When Rh3Ga in Pmmn, orthorhombic is calculated with HSE, the calculated band gap Eg is 0.00 eV.

When the (101) facet of Ti2TaSi2 in P4/mbm, tetragonal (slab thickness = 9.0 Å) is calculated with r²SCAN, the work function φ is 3.87 eV.

We ran HSE on ordered PtSe1.5Te0.5 in P2/m, monoclinic and found that its calculated band gap Eg is 0.00 eV.

When the (10-10) facet of Zr3RhNi2Ga3 in P-62m, hexagonal (slab thickness = 17.9 Å) is calculated with r2SCAN+rVV10, the density of states within about 0.2 eV of the Fermi energy is 0.624 states/eV per atom.

We ran r2SCAN+D3(BJ)-ATM on the (110) facet of NaReF6 in Fm-3m, cubic (slab thickness = 8.9 Å) and found that its largest atomic spin magnetic moment is 1.175 μB.

When Ca3Ni7SiGe in R3m, rhombohedral is calculated with r²SCAN, the theoretical density is 5.899 g cm⁻³, the mean NN distance is 2.495 Å, the a-axis length is 5.184 Å, the c-axis lattice parameter is 22.92 Å, the mean nearest-neighbour (NN) distance of silicon for a coordination number of 6 is 2.311 Å and the mean nearest-neighbour (NN) distance of germanium for a coordination number of 6 is 2.343 Å.

We ran PET-OMat-S (machine-learned potential) on a sheet of CaGe2P2 in R-3m, rhombohedral (number of layers: 1) (remark: doubtful: it includes the strain energy of another functional's geometry) and found that its E_f is -0.40 eV per atom.

We ran GGA-PBEsol on the (110) facet of Ru4CoAl5 in P4/mmm, tetragonal (slab thickness = 6.3 Å) and found that its specific surface energy is 2.50 J/m^2.

When Ca8Pd6CuAg in Fmm2 is calculated with GGA-PBEsol, the density of states within about 0.4 eV of the Fermi energy is 0.365 states/eV per atom and the Ca4Pd3Cu–Ca4Pd3Ag mixing energy (Pmm2 endmembers as reference) is 0.781 meV/atom.

When the (001) facet of Au5Zn2 in C2/c, monoclinic (slab thickness = 7.3 Å) is calculated with HSE12, the calculated band gap Eg is 0.00 eV.

When WCo in R-3m, rhombohedral is calculated with optB88-vdW, the density of states within about 0.2 eV of the Fermi energy is 1.155 states/eV per atom, the average vF is 4.103 10⁵ m/s, the spin polarization ratio near the Fermi energy is -8.57 % and the largest atomic spin magnetic moment is 0.549 μB.

We ran HSE on a (010) film of Mn2Ir (~7 Å thick) (remark: not the ground state) and found that its net magnetization is 2.88 Bohr magnetons per atom.

We ran r²SCAN on an iron dopant on a nickel site (Fe_Ni) in CaNi4Sn2 in I4/mcm, tetragonal (substitution level 1/16) (remark: doubtful) and found that its total spin magnetic moment of the cell is 3.753 μB.

We ran r²SCAN on Bi substituting for Sn in Pt2Sn3 in R-3c (1 in 18) and found that its density of states within about 0.4 eV of the Fermi energy is 0.380 states/eV per atom.

We ran r²SCAN on CaY3 in P6_3/mmc, hexagonal and found that its density of states within about 0.4 eV of the Fermi energy is 1.801 states/eV per atom.

When a silicon dopant on an arsenic site (Si_As) (next to 4 In) in In3AlP2As2 in P3m1, trigonal (substitution level 1/8) is calculated with HSE, the calculated maximum bandgap in the neighbourhood of the Fermi energy is 0.861 eV and the calculated HOMO-LUMO gap is 0.000 eV.

We ran r²SCAN on a neutral Te-on-Sc antisite (next to 3 As and 3 Te) in Sc3As2Te in P63/mmc (48-atom cell) and found that its density of states within about 0.4 eV of the Fermi energy is 0.332 states/eV per atom.

When a neutral silver-on-platinum antisite defect (Ag_Pt) (6-fold site) in Pt7Ag6 in R-3m, rhombohedral (52-atom simulation cell) is calculated with vdW-DF-cx, the density of states within about 0.4 eV of the Fermi energy is 0.527 states/eV per atom.

When the (110) facet of MgAgAs-type ErPtSb (slab thickness = 4.6 Å) is calculated with r²SCAN, the density of states within about 0.2 eV of the Fermi energy is 1.481 states/eV per atom, the spin polarization ratio near the Fermi energy is -84.44 % and the largest atomic spin magnetic moment is 2.813 μB.

When a neutral copper self-interstitial (Cu_i) in La3CuAl3Si2 in P31m, trigonal (supercell size: 27 atoms, reference: pure elements) is calculated with vdW-DF-cx (remark: doubtful: it includes the strain energy of another functional's geometry), the formation energy E_f is 1.68 eV.

When a neutral vacancy on the indium sublattice (V_In) in Ag9In2Ga in P4/mmm, tetragonal (24-atom simulation cell) is calculated with GGA-PBEsol, the density of states within about 0.4 eV of the Fermi energy is 0.311 states/eV per atom.

When TiNiPt2Al2 in Pm, monoclinic is calculated with r2SCAN+rVV10, the calculated band gap Eg is 0.00 eV.

When BaCu3O4 in Cmmm, orthorhombic is calculated with BEEF-vdW (remark: doubtful: the moment doesn't fit the electron count, so bands are partly filled on this k-mesh), the largest atomic spin magnetic moment is 0.323 μB.

We ran r²SCAN on the (100) facet of Li2InSbSe4 in I-4m2, tetragonal (slab thickness = 8.4 Å) and found that its VBM depth below vacuum is 4.79 eV.

When an yttrium dopant on a magnesium site (Y_Mg) in antifluorite Mg2C (substitution level 1/32) is calculated with LDA (remark: doubtful: the smearing may have much effect on the result), the total spin magnetic moment of the cell is 0.001 μB and the largest atomic spin magnetic moment is 0.000 μB.

When MgSc5Se6 in C2/m, monoclinic is calculated with GGA-PBEsol, the B0 is 86 GPa.

When the (10-10) facet of Ca2Cu3Ga in P6_3/mmc, hexagonal (slab thickness = 9.2 Å) is calculated with r2SCAN+D3(BJ), the work function φ is 2.47 eV.

When the (110) facet of InGeI3 in Cmcm, orthorhombic (slab thickness = 12.4 Å) is calculated with HSE (remark: doubtful: the cells may differ in a second way, such as a distortion that only some of them made, so their differences needn't come from the stated change), the calculated band gap Eg is 2.42 eV.

We ran BEEF-vdW on a neutral N-on-Ag antisite in Mn3AgN in P-4m2 (30-atom cell, from the pure elements) (remark: doubtful: it includes the strain energy of another functional's geometry) and found that its formation energy E_f is 0.64 eV.

When YZr4O9 in P1, triclinic is calculated with SCAN (remark: doubtful: the average over energy may be far from the value at the Fermi level itself, and can even change the other way), the density of states within about 0.4 eV of the Fermi energy is 0.294 states/eV per atom.

When a nitrogen dopant on an oxygen site (N_O) in Cs2MoOBr5 in I4mm, tetragonal (substitution level 1/4) is calculated with SCAN0 (remark: doubtful), the calculated maximum bandgap in the neighbourhood of the Fermi energy is 2.623 eV.

We ran LDA on the (110) facet of IrNiO4 in I4_1md, tetragonal (slab thickness = 8.8 Å) and found that its calculated band gap Eg is 0.00 eV.